- karrooite (MgTi2O5) (Cmcm), Ru substituting for Ti, 1 in 12: r²SCAN total magnetization of the cell 2 μB
- rhombohedral BaAu3Si (R3m, rhombohedral): PET-OMAD-S (machine-learned potential) E_form -0.5 eV per atom
- monoclinic VSnPtSe6 (Cm, monoclinic), nanosheet, 2-layer stack: r2SCAN+D3(BJ) (remark: doubtful) E_vac − E_VBM 5.8 eV
- Cu4In3Sn (Pmm2), Ga substituting for In (site 2 of 3), 1 in 12: AM05 near-Fermi-level density of states (DOS, window half-width ≈ 0.4 eV) 0.301 states/eV per atom
- cubic CuBC4N4 (P-43m, cubic): DD-r2SCANH calculated maximum bandgap in the neighbourhood of the Fermi energy 6.300 eV, calculated energy gap between occupied and unoccupied states 6.300 eV
- Mg2CdZnSe4 (I-42m): PBEsol E_form -0.9 eV per atom
- monoclinic Sb4Te3 (C2/m, monoclinic), molybdenum-for-antimony substitution (site 4 of 4), 1 out of 24: HSE06 (remark: doubtful: it includes the strain energy of another functional's geometry) substitution energy E_sub 0.1 eV
- MgBe2N2 (P-3m1), neutral N vacancy, 45-atom cell: r²SCAN average outward relaxation of the first-neighbor shell around the defect 0.044 Å, maximum displacement of a host atom from its unrelaxed position 0.063 Å
- tetragonal Pt5Au4 (I4/mmm, tetragonal), neutral platinum antisite on the gold site, 27-atom cell, Pt-rich growth conditions: r²SCAN formation enthalpy 0.2 eV
- HgZn4S3Se2 (Imm2), (010) surface, 7.9 Å film: PBEsol electron affinity 4.2 eV
- tetragonal Mn3Ni(100) (I4/mmm, tetragonal), film thickness 5.2 Å: PBEsol (remark: doubtful) near-Fermi-level density of states (DOS, window half-width ≈ 0.2 eV) 1.175 states/eV per atom, DOS spin polarization near EF -15.62 %, largest on-site spin moment 2.722 μB
- orthorhombic Ta2NbWRu2(100) (Cmmm, orthorhombic), film thickness 8.9 Å: r2SCAN+rVV10 (remark: doubtful: it includes the strain energy of another functional's geometry) surface energy per unit area 3.0 J/m2